DFT results

HSE06 on r²SCAN+rVV10 geometries gives ZnO:Cd (8.33 cat%), layered hexagonal structure with the layers fixed flat (clamped to the wurtzite phase's (0001) plane at -2% biaxial strain, one quasi-random Zn44Cd4O48 cell) (remark: not checked against measurements) an energy relative to the wurtzite film of 357.2 meV per formula unit.

DFT (PBEsol) gives layered hexagonal AlN alloyed with Zn and Ti (16.7% and 16.7% of the cation sublattice, respectively), flat layers imposed (clamped to the wurtzite phase's (0001) plane at -1% biaxial strain, one quasi-random Al32Zn8Ti8N48 cell) (remark: not checked against measurements) an energy relative to the wurtzite film of 364.7 meV per formula unit.